DFT (r2SCAN) gives an interstitial H atom (Hᵢ) in YRh₂P₂ (I4/mmm, #139) a single-atom hydrogen binding energy in the host of -1.30 eV, a relaxation volume of one H interstitial of 4.3 Å³ and a difference in total cell magnetic moment (with minus without one interstitial H atom) of 0.00 μ_B.
band alignment (HSE06, as a correction to r²SCAN) gives a (010)-oriented LaTaO₄ surface (P2/c, #13) a conduction-band discontinuity ΔEC with respect to InP (HSE06 hybrid functional) of 1.83 eV, a valence-band discontinuity ΔEv seen by holes from InP (HSE06 hybrid functional) of 2.35 eV and a HSE06 limiting barrier height from InP at the most stable surface of 1.83 eV.